Calculated properties

r2SCAN+rVV10 gives a-Ca–O–Al–Si–Mg (13.1 at.% Ca, 59.5 at.% O, 12.6 at.% Al, 12.6 at.% Si and 2.2 at.% Mg) (remark: a learned potential made the glass) a κ_min (Cahill-Pohl, 300 K) of 1.1 W/m·K, a high-temperature k_min from the Cahill model of 1.3 W/m·K, a longitudinal speed of sound of 6.07 km/s and a shear wave velocity of 3.40 km/s.
r2SCAN+rVV10 gives a-Al–Ti–Zr–O (21.8 at.% Al, 10.7 at.% Ti, 4.4 at.% Zr and 63 at.% O) (remark: a learned potential made the glass) a dielectric constant (electronic part) of 3.87 and a zero-frequency dielectric constant of 15.7.
r2SCAN+rVV10 gives a-Al–Hf–Zr–O–N (32.1 at.% Al, 5.5 at.% Hf, 4.6 at.% Zr, 36.4 at.% O and 21.4 at.% N) (remark: a learned potential made the glass) a κ_min (Cahill-Pohl, 300 K) of 1.3 W/m·K, a high-temperature k_min from the Cahill model of 1.6 W/m·K, a longitudinal speed of sound of 7.10 km/s and a shear wave velocity of 3.87 km/s.
r²SCAN gives FeCrB metallic glass (atomic ratio Fe:Cr:B = 63:27:10) (remark: a learned potential made the glass) a ρ of 7.17 g/cm^3.